First-principles data

1. Ag6PdF12 (R-3, No. 148): r²SCAN electrons per atom (filled shells, Ag 4d) 9.7, band centre from the Fermi level (filled shells, Ag 4d) -1.84 eV, electrons per atom (filled shells, Pd 4d) 7.7, band centre from the Fermi level (filled shells, Pd 4d) -4.34 eV, electrons per atom (filled shells, F 2p) 5.6, band centre from the Fermi level (filled shells, F 2p) -4.37 eV
2. Y4GaSbTe2 (P2/m, No. 10): r²SCAN+rVV10 electrons per atom (filled shells, Te 5p) 4.6, band centre from the Fermi level (filled shells, Te 5p) -3.78 eV
3. K2OsO2Cl4 (I4/mmm, No. 139): r²SCAN electrons per atom (filled shells, K 3p) 6.0, band centre from the valence band top (filled shells, K 3p) -12.30 eV, electrons per atom (filled shells, Os 5d) 5.4, band centre from the valence band top (filled shells, Os 5d) -4.21 eV, electrons per atom (filled shells, O 2p) 4.6, band centre from the valence band top (filled shells, O 2p) -3.10 eV
4. ScCoSi3 (Cmmm, No. 65): r²SCAN electrons per atom (filled shells, Sc 3d) 1.9, band centre from the Fermi level (filled shells, Sc 3d) -2.22 eV, electrons per atom (filled shells, Co 3d) 8.1, band centre from the Fermi level (filled shells, Co 3d) -2.11 eV, electrons per atom (filled shells, Si 3p) 2.9, band centre from the Fermi level (filled shells, Si 3p) -3.89 eV
5. RbAgYCl5 (C2/c): r²SCAN+rVV10 electrons per atom (filled shells, Rb 4p) 6.0, band centre from the valence band top (filled shells, Rb 4p) -9.32 eV, electrons per atom (filled shells, Ag 4d) 9.9, band centre from the valence band top (filled shells, Ag 4d) -1.50 eV, electrons per atom (filled shells, Y 4d) 1.6, electrons per atom (filled shells, Cl 3p) 5.5
6. Ti2Ni2SnSb (R3m, No. 160): r²SCAN electrons per atom (filled shells, Sn 5p) 3.3, band centre from the Fermi level (filled shells, Sn 5p) -3.63 eV, electrons per atom (filled shells, Sb 5s) 1.6, band centre from the Fermi level (filled shells, Sb 5s) -11.16 eV, electrons per atom (filled shells, Sb 5p) 3.8, band centre from the Fermi level (filled shells, Sb 5p) -4.59 eV
7. La4RuAl (C2/c, No. 15): r²SCAN electrons per atom (filled shells, Al 3p) 2.1, band centre from the Fermi level (filled shells, Al 3p) -1.21 eV
8. La8RhAu5 (I-4, No. 82): r²SCAN electrons per atom (filled shells, La 5d) 2.2, band centre from the Fermi level (filled shells, La 5d) -1.95 eV, electrons per atom (filled shells, La 4f) 0.2, band centre from the Fermi level (filled shells, La 4f) -1.98 eV, electrons per atom (filled shells, Rh 4d) 8.3, band centre from the Fermi level (filled shells, Rh 4d) -2.82 eV